DFT results

PBE predicts that a (11-20) slab of SbPbAsO6 in P312, trigonal (7.8 Å slab) has an electron affinity of 4.8 eV.